Calculations on the reaction [C5H7O2]* + HfCp2Cl2 → Cl* + [C5H7O2]Hf(C5H5)2Cl* (HfCp2Cl2 = dichlorobis(cyclopentadienyl)hafnium) at a full inhibitor layer of acetylacetone (enol) (bound by Hacac → C5H7O2* + ½ H2; 2.5 per nm²) on pristine Ru(0001) (slab cell with a surface area of 1.57 nm²) with r2SCAN+rVV10 (remark: not checked against measurements) yield a ΔE, separated reactants → adsorbed products of -1.28 eV.